We ran PBEsol on a single O adatom on Zn(0001) (remark: the same calculation in r2SCAN+rVV10 missed its lab check on barriers) and found that its activation energy for adatom hopping along the easiest direction is 0.645 eV.